According to r2SCAN+rVV10, GaSn2Sb (Pmn21) has a crystallographic density D_x of 5.63 g cm⁻³, a cohesive energy of 3.27 eV atom⁻¹ and a N(E_F) of 0.01 per eV per atom.

At the r²SCAN level, Co3Ni3C (P-3m1) shows a crystallographic density D_x of 8.16 g cm⁻³, an energy relative to competing phases of 77 meV per atom, a cohesive energy of 5.05 eV atom⁻¹ and a N(E_F) of 0.80 per eV per atom.

According to r²SCAN, trigonal CuGeC (P3) has a crystallographic density D_x of 5.20 g cm⁻³, an energy relative to competing phases of 115 meV per atom, a cohesive energy of 5.01 eV atom⁻¹ and a N(E_F) of 0.16 per eV per atom.

At the r2SCAN+U level, Cu5O4 (C2/m) shows a crystallographic density D_x of 6.49 g cm⁻³ and an energy relative to competing phases of 75 meV per atom.

At the r²SCAN level, monoclinic WGa9 (Cm) shows a crystallographic density D_x of 6.93 g cm⁻³, an energy relative to competing phases of 73 meV per atom, a cohesive energy of 3.32 eV atom⁻¹ and a N(E_F) of 0.17 per eV per atom.

According to r2SCAN+rVV10, triclinic MoGe3P5 (P-1) has a crystallographic density D_x of 4.70 g cm⁻³, an energy relative to competing phases of 151 meV per atom, a cohesive energy of 4.07 eV atom⁻¹ and a N(E_F) of 0.07 per eV per atom.

At the r²SCAN level, cubic ZrAgIn (F-43m) shows a crystallographic density D_x of 7.70 g cm⁻³ and a cohesive energy of 3.81 eV atom⁻¹.

According to r²SCAN, monoclinic In2B (C2/m) has a crystallographic density D_x of 6.41 g cm⁻³, a cohesive energy of 3.61 eV atom⁻¹ and a N(E_F) of 0.31 per eV per atom.

At the r2SCAN+rVV10 level, AgMo6Te6 (C2/m) shows a crystallographic density D_x of 7.38 g cm⁻³, an energy relative to competing phases of -8 meV per atom, a cohesive energy of 4.41 eV atom⁻¹ and a N(E_F) of 0.28 per eV per atom.

At the optB86b-vdW level, rhombohedral KBiTe (R-3m) shows a crystallographic density D_x of 4.62 g cm⁻³, an energy relative to competing phases of 164 meV per atom and a N(E_F) of 0.01 per eV per atom.

According to r2SCAN+U+rVV10, tetragonal CoSnF7 (P4_2/mmc) has a crystallographic density D_x of 3.61 g cm⁻³ and an energy relative to competing phases of 107 meV per atom.

At the r2SCAN+U+rVV10 level, FeTiSnO6 (P21/c) shows a crystallographic density D_x of 5.10 g cm⁻³ and an energy relative to competing phases of 81 meV per atom.

According to r²SCAN, tetragonal BaSm2Mn2Sb4 (I-42d) has a crystallographic density D_x of 6.36 g cm⁻³ and an energy relative to competing phases of 273 meV per atom.

At the r²SCAN level, monoclinic Cu2GaGe (P2_1/m) shows a crystallographic density D_x of 7.20 g cm⁻³, an energy relative to competing phases of 49 meV per atom and a N(E_F) of 0.22 per eV per atom.

According to r²SCAN, orthorhombic CuNiGaS3 (C222_1) has a crystallographic density D_x of 4.41 g cm⁻³, an energy relative to competing phases of 27 meV per atom and a cohesive energy of 3.98 eV atom⁻¹.

At the r2SCAN+U level, rhombohedral Sc3WO6 (R-3) shows a crystallographic density D_x of 5.84 g cm⁻³ and an energy relative to competing phases of 108 meV per atom.

At the r²SCAN level, tetragonal Ti2Co3IrIn2 (P4/nmm) shows a crystallographic density D_x of 9.97 g cm⁻³, an energy relative to competing phases of 16 meV per atom, a cohesive energy of 4.80 eV atom⁻¹ and a N(E_F) of 0.22 per eV per atom.

At the r²SCAN level, cubic Zr4CoPd4Pb4 (P-43m) shows a crystallographic density D_x of 10.23 g cm⁻³, an energy relative to competing phases of 80 meV per atom, a cohesive energy of 4.75 eV atom⁻¹ and a N(E_F) of 0.21 per eV per atom.

According to r2SCAN+rVV10, orthorhombic Cu2CSe3 (Cmc2_1) has a crystallographic density D_x of 5.70 g cm⁻³, an energy relative to competing phases of 57 meV per atom, a cohesive energy of 4.09 eV atom⁻¹ and a N(E_F) of 0.43 per eV per atom.

According to r²SCAN, tetragonal Cr3SnN (P-4m2) has a crystallographic density D_x of 6.92 g cm⁻³, an energy relative to competing phases of 103 meV per atom, a cohesive energy of 3.94 eV atom⁻¹ and a N(E_F) of 0.55 per eV per atom.

According to r2SCAN+rVV10, orthorhombic La4Si11As16 (Pmn2_1) (no spin) has a crystallographic density D_x of 4.76 g cm⁻³, a cohesive energy of 4.34 eV atom⁻¹ and a N(E_F) of 0.032 per eV per atom.

At the r²SCAN level, monoclinic PdHf2O6 (C2/c) shows a crystallographic density D_x of 8.54 g cm⁻³, an energy relative to competing phases of 75 meV per atom and a cohesive energy of 6.37 eV atom⁻¹.

According to r2SCAN+rVV10, orthorhombic HoMnPS (Pmn2_1) has a crystallographic density D_x of 5.42 g cm⁻³ and an energy relative to competing phases of 68 meV per atom.

According to r²SCAN, tetragonal Ba2CuZrN3 (P4mm) has a crystallographic density D_x of 5.83 g cm⁻³, an energy relative to competing phases of 44 meV per atom and a cohesive energy of 5.05 eV atom⁻¹.

At the r²SCAN level, Mn4Co4C (I4/mmm) shows a crystallographic density D_x of 7.61 g cm⁻³, a cohesive energy of 4.47 eV atom⁻¹ and a N(E_F) of 0.317 per eV per atom.

According to r2SCAN+U, triclinic LuCuO3 (P-1) has a crystallographic density D_x of 8.03 g cm⁻³ and an energy relative to competing phases of 59 meV per atom.

At the r2SCAN+rVV10 level, monoclinic Ti5As2 (C2/m) shows a crystallographic density D_x of 5.73 g cm⁻³, an energy relative to competing phases of 42 meV per atom, a cohesive energy of 5.19 eV atom⁻¹ and a N(E_F) of 0.77 per eV per atom.

In the lab, Pt2Si (P-62m) shows a density of 16.271 g/cm³ (β, Fe2P type, X-ray density). At the r²SCAN level, hexagonal diplatinum silicide shows a crystallographic density D_x of 15.90 g cm⁻³, an energy relative to competing phases of 122 meV per atom, a cohesive energy of 5.99 eV atom⁻¹ and a N(E_F) of 0.18 per eV per atom.

According to r²SCAN, HfCo3 (Cmcm) has a crystallographic density D_x of 11.39 g cm⁻³, a cohesive energy of 5.23 eV atom⁻¹ and a N(E_F) of 0.661 per eV per atom.

According to r2SCAN+rVV10, monoclinic CrFe3As3 (C2/m) has a crystallographic density D_x of 6.99 g cm⁻³, an energy relative to competing phases of 64 meV per atom, a cohesive energy of 4.09 eV atom⁻¹ and a N(E_F) of 0.47 per eV per atom.

At the r²SCAN level, hexagonal La3PdAlS7 (P6_3) shows a crystallographic density D_x of 4.71 g cm⁻³, an energy relative to competing phases of 33 meV per atom and a cohesive energy of 5.25 eV atom⁻¹.

As measured, In2O3 (D5_3, Ia-3) has a density of 7.179 g/cm³. As measured, In2O3 (cubic, Ia-3) has a cohesive energy of 4.4626 eV per atom (0 K). According to r²SCAN, tetragonal indium(III) oxide (In2O3) (P4_2/nmc) has a crystallographic density D_x of 6.82 g cm⁻³ and a cohesive energy of 4.34 eV atom⁻¹.